Simulation summary

Ag3SbTe3 in Pnma by HSE06 -> computed band gap 1.34 eV
bismuth indium telluride BiIn3Te2 in I4/mmm, (001) surface plane by RPBE -> surface energy 0.15 J/m2
neodymium tungsten carbide Nd2W2C3 in C2/m by r2SCAN -> density 10.32 g/cm³, energy above competing phases -18 meV/atom, states at Fermi level 0.27 per eV per atom
Zr3TaSi2 in Fmm2, (111) surface by r2SCAN -> surface energy 2.18 J/m2
barium palladium sulfide BaPd2S4 in P2_1/m by r2SCAN -> volume 22.5 Å³/atom
Cu3Au-type MnNi3, interstitial Be atom by r2SCAN -> binding energy of one added Be atom -0.87 eV, volume that one added Be atom takes up 10.1 Å³, change of the cell's net moment with one Be atom added 0.92 μB
titanium tin oxide TiSn2O6 in P4_2/mnm by r2SCAN -> computed least direct gap 2.23 eV
Ag8Hg3PtGe4Te8S8 in C2 by r2SCAN -> net moment 0.00 μB/atom
magnesium gallium sulfide Mg3Ga2S6 in R-3m, neutral vacant Mg site, Mg-rich by r2SCAN -> defect formation energy 5.68 eV
La3Ga8 in Immm by the RPA on formation and cohesion (on r2SCAN's orbitals) -> formation energy by the RPA -0.69 eV per atom
V20Si4C7As in Cmm2 by r2SCAN -> net moment 0.00 μB/atom
NiSnCl6 in P-31c by r2SCAN+rVV10 -> volume 23.8 Å³/atom
BaPt2Al intermetallic in P6_3/mmc, (0001) surface plane by learned potential, on a structure that it relaxed and DFT didn't -> adsorption energy of CO by a learned potential, on a structure that it relaxed and DFT didn't -1.04 eV
GaO (gallium monoxide) in Pbca by r2SCAN -> electronic permittivity by r2SCAN 4.21
Sr3Y(BO3)3 (BOYS) in R-3, interstitial Cl atom by r2SCAN (remark: with one O atom pushed out of its site) -> volume that one added Cl atom takes up 30.5 Å³
Cu8InGa7O16 in P1 by r2SCAN -> net moment 0.00 μB/atom